Simulation summary

[r²SCAN] hexagonal Zn3RuO5 [P63/mmc, No. 194]: density = 6.08 g/cm³, energy above competing phases = 201 meV/atom, cohesive energy = 4.06 eV/atom, states at Fermi level = 0.41 per eV per atom
[r²SCAN] TcOsSb4 [P2/m]: density = 9.72 g/cm³, cohesive energy = 4.14 eV/atom, states at Fermi level = 0.37 per eV per atom
[r²SCAN] monoclinic AgPdNbO4 [C2, No. 5]: density = 6.80 g/cm³, energy above competing phases = 74 meV/atom, cohesive energy = 5.13 eV/atom
[r²SCAN] tetragonal KCo2Ge2 [I4/mmm, No. 139]: density = 5.18 g/cm³, energy above competing phases = 166 meV/atom, cohesive energy = 3.60 eV/atom, states at Fermi level = 0.61 per eV per atom
[r2SCAN+rVV10] triclinic Bi2MoO5 [P-1, No. 2]: density = 6.76 g/cm³, energy above competing phases = 121 meV/atom, cohesive energy = 4.77 eV/atom
[r²SCAN] trigonal BaSn2AsN [P3m1, No. 156]: density = 5.41 g/cm³, energy above competing phases = 259 meV/atom, cohesive energy = 3.55 eV/atom, states at Fermi level = 0.08 per eV per atom
[r²SCAN] TaB6 [P-3m1]: density = 7.11 g/cm³, energy above competing phases = 183 meV/atom, cohesive energy = 6.61 eV/atom, states at Fermi level = 0.13 per eV per atom
[r2SCAN+rVV10] monoclinic vanadium pentoxide [C2, No. 5]: density = 3.26 g/cm³, cohesive energy = 5.62 eV/atom; vs measured: V2O5 (Pmmn): density 3.357 g/cm³, cohesive energy 5.56 eV per atom
[r²SCAN] orthorhombic Sr2Mg3S5 [Cmcm, No. 63]: density = 2.99 g/cm³, energy above competing phases = 87 meV/atom, cohesive energy = 4.25 eV/atom
[r²SCAN] TiBN2 [P21]: density = 3.61 g/cm³, energy above competing phases = 73 meV/atom, cohesive energy = 6.70 eV/atom, states at Fermi level = 0.22 per eV per atom
[r2SCAN+rVV10] triclinic WSe5 [P1, No. 1]: density = 6.09 g/cm³, energy above competing phases = 33 meV/atom, cohesive energy = 3.93 eV/atom
[r2SCAN+rVV10] triclinic Mg2WSe5 [P-1, No. 2]: density = 5.80 g/cm³, energy above competing phases = 75 meV/atom, cohesive energy = 4.09 eV/atom
[r²SCAN] Co2GeS4 [Pnma]: density = 4.59 g/cm³, energy above competing phases = 81 meV/atom, cohesive energy = 4.00 eV/atom, states at Fermi level = 0.16 per eV per atom
[r²SCAN] Cr3Fe3Ge2C [Amm2]: density = 7.44 g/cm³, cohesive energy = 4.29 eV/atom, states at Fermi level = 0.606 per eV per atom
[r²SCAN] triclinic LaFe4Al8 [P1, No. 1]: density = 4.79 g/cm³, energy above competing phases = 30 meV/atom, cohesive energy = 4.25 eV/atom, states at Fermi level = 0.42 per eV per atom
[r2SCAN+U] rhombohedral SrCr2ReO6 [R-3, No. 148]: density = 5.77 g/cm³, energy above competing phases = 89 meV/atom
[r2SCAN+rVV10] orthorhombic TiMn3RuP4 [Cmcm, No. 63]: density = 5.98 g/cm³, energy above competing phases = 147 meV/atom, cohesive energy = 4.67 eV/atom, states at Fermi level = 0.56 per eV per atom
[r²SCAN] tetragonal BaMgO2 [P4/nmm, No. 129]: density = 5.32 g/cm³, cohesive energy = 5.19 eV/atom
[r2SCAN+U] CrTiO3 [R3c]: density = 4.80 g/cm³, energy above competing phases = 28 meV/atom
[r2SCAN+U] brownmillerite Sr2Fe2O5 [Ima2, No. 46]: density = 4.98 g/cm³
[r²SCAN] orthorhombic lanthanum titanium trioxide [Pnma, No. 62]: density = 6.27 g/cm³, energy above competing phases = -18 meV/atom, cohesive energy = 6.95 eV/atom, states at Fermi level = 0.09 per eV per atom
[r²SCAN] Bi2SbSe5 [C2/m]: density = 6.07 g/cm³, energy above competing phases = 13 meV/atom, cohesive energy = 2.81 eV/atom
[r²SCAN] monoclinic Ca3MoO5 [C2/m, No. 12]: density = 3.96 g/cm³, energy above competing phases = 135 meV/atom, cohesive energy = 5.67 eV/atom
[r2SCAN+rVV10] CsVS2 [I4122]: density = 3.20 g/cm³, energy above competing phases = 330 meV/atom, cohesive energy = 4.04 eV/atom
[GGA-PBEsol] LaNb3Te3O18 [P-3m1]: density = 5.25 g/cm³, energy above competing phases = 53 meV/atom
[r²SCAN] rhombohedral Al2(CN2)3 [R-3c, No. 167]: density = 2.47 g/cm³, energy above competing phases = 70 meV/atom, cohesive energy = 5.87 eV/atom
[r²SCAN] hexagonal Sc2B [P-6m2, No. 187]: density = 3.23 g/cm³, energy above competing phases = 20 meV/atom, cohesive energy = 5.18 eV/atom, states at Fermi level = 0.55 per eV per atom
[r²SCAN] trigonal Re2MnB2 [P-3m1, No. 164]: density = 13.21 g/cm³, energy above competing phases = 182 meV/atom, cohesive energy = 6.31 eV/atom, states at Fermi level = 0.51 per eV per atom
[r²SCAN] tetragonal TiTa2AgZnSn2Ge [P4bm, No. 100]: density = 9.84 g/cm³, energy above competing phases = 209 meV/atom, cohesive energy = 4.47 eV/atom, states at Fermi level = 0.52 per eV per atom
[r²SCAN] monoclinic Cu4O [C2/c, No. 15]: density = 8.08 g/cm³, energy above competing phases = 38 meV/atom, cohesive energy = 3.95 eV/atom, states at Fermi level = 0.26 per eV per atom
[r²SCAN] orthorhombic Li2NbO3 [Immm, No. 71]: density = 4.69 g/cm³, energy above competing phases = 82 meV/atom, cohesive energy = 5.56 eV/atom, states at Fermi level = 0.22 per eV per atom
[HSE06] rhombohedral Ba2SrCaV2W2O12 [R-3, No. 148]: density = 6.97 g/cm³